{"compound": "transition state of the gas-phase oxygen transfer MoOF4 + CO → MoF4 + CO2", "system": "singlet pathway", "method": "ωB97X-D3(BJ)", "remark": "spin-contaminated", "abs(ν_imag) [cm^-1]": 772, "length of the additional Mo-C bond between the two reactants [Å]": 2.99, "Mo-C Mayer bond order (extra bond between the reactants)": 0.15, "net Hirshfeld charge on the first reactant moiety [e]": -0.10, "magnitude of the net spin population on the first reactant's atoms": 0.50}
{"compound": "first-order saddle point along the gas-phase silylation pathway from Ti(CH₃)Cl₃ + SiH₄ to Ti(SiH₃)(CH₃)Cl₂ + HCl", "system": "singlet pathway", "method": "ωB97X-D3(BJ)", "abs(ν_imag) [cm^-1]": 369, "length of the additional Ti-H bond between the two reactants [Å]": 2.08, "Ti-H Mayer bond order (extra bond between the reactants)": 0.14, "length of the additional C-Si bond between the two reactants [Å]": 2.69, "C-Si Mayer bond order (extra bond between the reactants)": 0.12, "net Hirshfeld charge on the first reactant moiety [e]": -0.05}